First-principles data

With r2SCAN ΔSCF on r2SCAN+rVV10 geometries, we obtain for a surface O atom (bonded to 2 Hf, and to Hf of the adsorbate; 0.8 Å below the adsorbate-free surface's top heavy atom) beside reacted Hf(NEtMe)4 (turned into C12H33HfN4 (with H from the slab, on O)) on amorphous HfO2 with 6.7 OH per nm² (coverage 0.42 per nm²) (remark: its lab check passed, but had no case like this; one small patch, and a learned potential made the glass; other products may be lower) an O 1s BE (vs. E_vac of the adsorbate-free surface, one-point calibration to experiment) of 534.45 eV, an EB(O 1s) − EB(substrate O 1s) of 0.10 eV, an initial-state part of BE(O 1s) − BE(substrate O 1s) of 0.02 eV and a final-state contribution to the O 1s core-level shift relative to the substrate peak of 0.08 eV.

With r2SCAN ΔSCF on r2SCAN+rVV10 geometries, we obtain for a surface O atom (bonded to Si, and to Si of the adsorbate; 0.3 Å below the adsorbate-free surface's top heavy atom) beside the adsorbed product of the step O-SiHMe(OEt)* + O3 → O-SiH(OEt)(OOOMe)* (earlier: SiHMe(OEt)2 binds at O-H and loses OEt as EtOH) on α-cristobalite SiO2(101) surface with 4.9 single silanol groups per nm² (adsorption density 0.61 nm⁻²) (remark: its lab check passed, but had no case like this; the product may have lower forms) an O 1s BE (vs. E_vac of the adsorbate-free surface, one-point calibration to experiment) of 538.01 eV, an EB(O 1s) − EB(substrate O 1s) of 0.04 eV, an initial-state part of BE(O 1s) − BE(substrate O 1s) of 0.02 eV and a final-state contribution to the O 1s core-level shift relative to the substrate peak of 0.02 eV.

Calculations on a surface O atom (bonded to 2 Al, and to In of the adsorbate; 0.2 Å below the adsorbate-free surface's top heavy atom) beside reacted InMe3 (split into C2H6In (on O) and CH3 (on Al)) on clean amorphous Al2O3 surface (adsorption density 0.90 nm⁻²) with PBEsol ΔSCF on r2SCAN+rVV10 geometries (remark: its lab check passed, but had no case like this; one small patch, and a learned potential made the glass; other products may be lower) yield an O 1s BE (vs. E_vac of the adsorbate-free surface, one-point calibration to experiment) of 536.53 eV and an EB(O 1s) − EB(substrate O 1s) of -0.36 eV.